First-principles data

r²SCAN run on a-InGaZnO4 cooled at a rate of 3 × 10¹² K/s, O atom (bonded to 1 In, 2 Ga and 1 Zn; 2.73 Å from the defect) at an O vacancy holding two H (charge 0; as two H on metals; the missing O was bonded to 2 In, 1 Ga and 1 Zn; nearest metals Ga at 1.7 Å, Zn at 2.0 Å, In at 2.2 Å, In at 2.6 Å and Zn at 3.3 Å) (remark: not checked against measurements; a learned potential made the glass; with the core hole its sign may differ) finished: initial-state oxygen 1s core-electron binding energy minus its mean value in the film without defects = 0.18 eV, initial-state O 1s core-level binding energy shift relative to the same atom in the defect-free structure = -0.46 eV